DFT results

With r2SCAN, we obtain for v<sub>Ta</sub>-mediated Nb<sub>Ta</sub> diffusion in α-tantalum (path: the lowest for long-range travel) (remark: a rival form or path lies close; the same calculation in PBEsol missed its lab check) a minimum eigenvalue of ΔP<sub>ij</sub> = P<sub>ij</sub>(saddle) − ⟨P<sub>ij</sub>(ground state)⟩, averaged over orientations, P being the elastic dipole tensor (positive for expansion) of -3.0 eV, a middle principal value of the elastic dipole difference between the transition state and the orientational average of the ground state, positive for expansion of 1.9 eV and a max. principal value of the migration dipole tensor, transition state minus orientational average of the ground state (> 0 for expansion) of 2.8 eV. With HSE06, we obtain for Cr migration by the interstitial mechanism in zinc-blende ZnS (space group F-43m) (path: the lowest for long-range travel, charge +1) (remark: not checked against measurements) a minimum eigenvalue of ΔP<sub>ij</sub> = P<sub>ij</sub>(saddle) − ⟨P<sub>ij</sub>(ground state)⟩, averaged over orientations, P being the elastic dipole tensor (positive for expansion) of -0.7 eV, a middle principal value of the elastic dipole difference between the transition state and the orientational average of the ground state, positive for expansion of 3.2 eV and a max. principal value of the migration dipole tensor, transition state minus orientational average of the ground state (> 0 for expansion) of 3.2 eV. With PBEsol, we obtain for v<sub>Ta</sub>-mediated Zr<sub>Ta</sub> diffusion in θ-tantalum nitride (space group P-6m2) (path: the lowest for long-range travel) (remark: a rival form or path lies close; not checked against measurements) a minimum eigenvalue of ΔP<sub>ij</sub> = P<sub>ij</sub>(saddle) − ⟨P<sub>ij</sub>(ground state)⟩, averaged over orientations, P being the elastic dipole tensor (positive for expansion) of -1.2 eV, a middle principal value of the elastic dipole difference between the transition state and the orientational average of the ground state, positive for expansion of 1.1 eV and a max. principal value of the migration dipole tensor, transition state minus orientational average of the ground state (> 0 for expansion) of 19.0 eV. With RPBE, we obtain for interstitial N diffusion in rocksalt tantalum carbide (space group Fm-3m) (path: the lowest for long-range travel) (remark: not checked against measurements) a minimum eigenvalue of ΔP<sub>ij</sub> = P<sub>ij</sub>(saddle) − ⟨P<sub>ij</sub>(ground state)⟩, averaged over orientations, P being the elastic dipole tensor (positive for expansion) of -5.8 eV, a middle principal value of the elastic dipole difference between the transition state and the orientational average of the ground state, positive for expansion of -0.4 eV and a max. principal value of the migration dipole tensor, transition state minus orientational average of the ground state (> 0 for expansion) of -0.4 eV. Calculations on interstitial Pt diffusion in zincblende gallium arsenide (space group F-43m) (path: the lowest for long-range travel, charge 0) with PBEsol (remark: the same calculation in r2SCAN missed its lab check) yield a minimum eigenvalue of ΔP<sub>ij</sub> = P<sub>ij</sub>(saddle) − ⟨P<sub>ij</sub>(ground state)⟩, averaged over orientations, P being the elastic dipole tensor (positive for expansion) of -2.9 eV, a middle principal value of the elastic dipole difference between the transition state and the orientational average of the ground state, positive for expansion of -0.3 eV and a max. principal value of the migration dipole tensor, transition state minus orientational average of the ground state (> 0 for expansion) of 0.7 eV. Calculations on Ar migration by the interstitial mechanism in rhombohedral LaAlO3 (space group R-3c) (path: the lowest for long-range travel, charge 0) with HSE06 (remark: rough, as the host's stress is far from linear; a rival form or path lies close; not checked against measurements) yield a minimum eigenvalue of ΔP<sub>ij</sub> = P<sub>ij</sub>(saddle) − ⟨P<sub>ij</sub>(ground state)⟩, averaged over orientations, P being the elastic dipole tensor (positive for expansion) of -6.4 eV, a middle principal value of the elastic dipole difference between the transition state and the orientational average of the ground state, positive for expansion of 0.7 eV and a max. principal value of the migration dipole tensor, transition state minus orientational average of the ground state (> 0 for expansion) of 19.0 eV. With r2SCAN, we obtain for interstitial C diffusion in disilicon dinitride oxide (space group Cmc2<sub>1</sub>) (path: the lowest for long-range travel, charge 0) (remark: a rival form or path lies close; not checked against measurements) a minimum eigenvalue of ΔP<sub>ij</sub> = P<sub>ij</sub>(saddle) − ⟨P<sub>ij</sub>(ground state)⟩, averaged over orientations, P being the elastic dipole tensor (positive for expansion) of -2.5 eV, a middle principal value of the elastic dipole difference between the transition state and the orientational average of the ground state, positive for expansion of 1.4 eV and a max. principal value of the migration dipole tensor, transition state minus orientational average of the ground state (> 0 for expansion) of 10.0 eV. Calculations on interstitial S diffusion in magnesium oxide (space group Fm-3m) (path: the lowest for long-range travel, charge 0) with PBEsol (remark: a rival form or path lies close; not checked against measurements) yield a minimum eigenvalue of ΔP<sub>ij</sub> = P<sub>ij</sub>(saddle) − ⟨P<sub>ij</sub>(ground state)⟩, averaged over orientations, P being the elastic dipole tensor (positive for expansion) of -9.4 eV, a middle principal value of the elastic dipole difference between the transition state and the orientational average of the ground state, positive for expansion of -3.0 eV and a max. principal value of the migration dipole tensor, transition state minus orientational average of the ground state (> 0 for expansion) of 12.4 eV. Calculations on Li migration by the vacancy mechanism in CaF2 (space group Fm-3m) (path: the lowest for long-range travel, on Ca's site, paired with a vacancy of Ca, charge -3) with HSE06 (remark: the pair may not be bound; not checked against measurements) yield a minimum eigenvalue of ΔP<sub>ij</sub> = P<sub>ij</sub>(saddle) − ⟨P<sub>ij</sub>(ground state)⟩, averaged over orientations, P being the elastic dipole tensor (positive for expansion) of -3.4 eV, a middle principal value of the elastic dipole difference between the transition state and the orientational average of the ground state, positive for expansion of 4.1 eV and a max. principal value of the migration dipole tensor, transition state minus orientational average of the ground state (> 0 for expansion) of 12.3 eV. With PBEsol, we obtain for interstitial Cr diffusion in θ-alumina (path: the lowest for long-range travel along one line, charge 0) (remark: a rival form or path lies close; the supercell may bias an open shell's anisotropy; not checked against measurements) a minimum eigenvalue of ΔP<sub>ij</sub> = P<sub>ij</sub>(saddle) − ⟨P<sub>ij</sub>(ground state)⟩, averaged over orientations, P being the elastic dipole tensor (positive for expansion) of -1.6 eV, a middle principal value of the elastic dipole difference between the transition state and the orientational average of the ground state, positive for expansion of -0.4 eV and a max. principal value of the migration dipole tensor, transition state minus orientational average of the ground state (> 0 for expansion) of 1.3 eV. Calculations on interstitial Au diffusion in cubic yttrium oxide (path: the lowest for long-range travel, charge -1) with HSE06 (remark: a rival form or path lies close; not checked against measurements) yield a minimum eigenvalue of ΔP<sub>ij</sub> = P<sub>ij</sub>(saddle) − ⟨P<sub>ij</sub>(ground state)⟩, averaged over orientations, P being the elastic dipole tensor (positive for expansion) of -9.5 eV, a middle principal value of the elastic dipole difference between the transition state and the orientational average of the ground state, positive for expansion of -3.9 eV and a max. principal value of the migration dipole tensor, transition state minus orientational average of the ground state (> 0 for expansion) of 4.9 eV. With r2SCAN, we obtain for v<sub>P</sub>-mediated S<sub>P</sub> diffusion in cubic indium phosphide (space group F-43m) (path: the lowest for long-range travel, charge +2) (remark: the pair may not be bound; this method missed its lab check) a minimum eigenvalue of ΔP<sub>ij</sub> = P<sub>ij</sub>(saddle) − ⟨P<sub>ij</sub>(ground state)⟩, averaged over orientations, P being the elastic dipole tensor (positive for expansion) of -2.5 eV, a middle principal value of the elastic dipole difference between the transition state and the orientational average of the ground state, positive for expansion of -1.0 eV and a max. principal value of the migration dipole tensor, transition state minus orientational average of the ground state (> 0 for expansion) of 13.3 eV. Calculations on interstitial Pd diffusion in c-boron nitride (path: the lowest for long-range travel, charge 0) with PBEsol (remark: not checked against measurements) yield a minimum eigenvalue of ΔP<sub>ij</sub> = P<sub>ij</sub>(saddle) − ⟨P<sub>ij</sub>(ground state)⟩, averaged over orientations, P being the elastic dipole tensor (positive for expansion) of -9.7 eV, a middle principal value of the elastic dipole difference between the transition state and the orientational average of the ground state, positive for expansion of -1.0 eV and a max. principal value of the migration dipole tensor, transition state minus orientational average of the ground state (> 0 for expansion) of 8.9 eV. With r2SCAN, we obtain for interstitial O diffusion in zincblende cadmium telluride (path: the lowest for long-range travel, charge 0) (remark: a rival form or path lies close; not checked against measurements) a minimum eigenvalue of ΔP<sub>ij</sub> = P<sub>ij</sub>(saddle) − ⟨P<sub>ij</sub>(ground state)⟩, averaged over orientations, P being the elastic dipole tensor (positive for expansion) of -2.3 eV, a middle principal value of the elastic dipole difference between the transition state and the orientational average of the ground state, positive for expansion of -0.9 eV and a max. principal value of the migration dipole tensor, transition state minus orientational average of the ground state (> 0 for expansion) of 0.6 eV.